crystal; space group; case; functional; computed electronic band gap [eV]
GaPdY(001) surface; Pnma; 3.8 Å slab; r²SCAN+SOC; 0.00
AuIrTi(100) surface; C2/m; 4.4 Å slab; r²SCAN+SOC; 0.00